When Sc3RuAl2 (P4/mmm) is calculated with HSE06, the density of states within about 0.4 eV of the Fermi level is 0.275 states/eV per atom. When Y3ZnIn2 (P4/mmm) is calculated with HSE06, the density of states within about 0.4 eV of the Fermi level is 0.444 states/eV per atom and the highest zone-centre vibration of the computed cell is 191.4 cm⁻¹. When YHfTiIr2 (F222) is calculated with optB88-vdW, the density of states within about 0.4 eV of the Fermi level is 0.851 states/eV per atom and the energy of mixing from YTi2Ir2 and YHf2Ir2 in the I4/mmm structure is 16.15 meV/atom. When L12 PtAu3 is calculated with r2SCAN, the density of states within about 0.4 eV of the Fermi level is 0.430 states/eV per atom and the highest zone-centre vibration of the computed cell is 160.3 cm⁻¹. When LaRuSi (P4/nmm) is calculated with HISS, the density of states within about 0.4 eV of the Fermi level is 0.533 states/eV per atom. We ran LAK on Cr4IrRh3 (I4/mmm) and found that its density of states within about 0.4 eV of the Fermi level is 0.914 states/eV per atom. When V2SiO5 (I41/amd) ([001] axis strained by -4.5%, remaining dimensions unchanged) is calculated with PBEsol, the density of states within about 0.4 eV of the Fermi level is 0.580 states/eV per atom, the spin polarisation near the Fermi level is 78.14 %, the largest spin moment on one atom is 1.366 μB and the uniaxial stress, positive in tension is -11.52 GPa. We ran r2SCAN on Pd3Cu2Ag (P-3m1) and found that its density of states within about 0.4 eV of the Fermi level is 0.922 states/eV per atom, its highest zone-centre vibration of the computed cell is 227.1 cm⁻¹ and its energy of mixing from PdCu and PdAg in the Pm-3m structure is 39.98 meV/atom.